Simulation summary

At the r²SCAN level, a Zn atom (bonded to 5 O; 2.13 Å from the defect) at an O vacancy (charge +2; the missing O was bonded to 1 In, 1 Ga and 2 Zn; nearest metals Zn at 2.0 Å, Ga at 2.1 Å, Zn at 2.1 Å, In at 2.9 Å and Zn at 3.1 Å) in InGaZnO$_4$ (amorphous, low density, 4.75 g/cm³) (remark: such values missed their lab check; a learned potential made the glass) shows a ⁶⁷Zn C_Q of -24.7 MHz and a η$_Q$ of 0.23.